| Compound | Symmetry | Case | Method | Remark | Result |
|---|---|---|---|---|---|
| Sn5SSe4 | C2/m | - | r2SCAN | - | theoretical density 5.860 g cm⁻³; mean nearest-neighbour distance 2.961 Å; cell length a 14.01 Å; lattice parameter b 4.229 Å; c 10.35 Å; interaxial angle β in the conventional cell 119.4 ° |
| ordered Hg0.25Mg0.75Te | No. 38 | - | r2SCAN | - | average volume per atom 34.2 Å3/atom |
| BaMgCu | No. 129 | - | r2SCAN | - | density of states N(E) averaged over approximately EF ± 0.4 eV 0.706 states/eV per atom |
| YNaSSe | No. 35 | at the lattice parameters of YAgSSe | MACE-MPA-0 (machine-learned potential) | without LO-TO splitting | highest Γ-point phonon frequency 387 cm^-1 |
| Zr3Li3Cu2 | No. 189 | - | r2SCAN | - | density of states N(E) averaged over approximately EF ± 0.2 eV 0.812 states/eV per atom |
| Ag2In | No. 160 | - | r2SCAN | - | calculated bandgap energy 0.00 eV |
| Mg2C | Fm-3m | - | HISS | - | average volume per atom 13.0 Å3/atom |
| ordered BaS0.25Se0.75 | No. 166 | - | PBEsol | - | formation energy -2.09 eV per atom |
| NbPd2 | Immm | - | r2SCAN | - | electrical resistivity at 300 K 12.3 uOhm cm |
| Ti3Nb3Ir2 | No. 25 | - | PBEsol | - | average volume per atom 15.9 Å3/atom |
| LuTiAl6 | P-6m2 | - | HSE06 | - | calculated bandgap energy 0.00 eV |
| Co5Al | No. 65 | - | EAM (force field) | without LO-TO splitting | highest Γ-point phonon frequency 331 cm^-1 |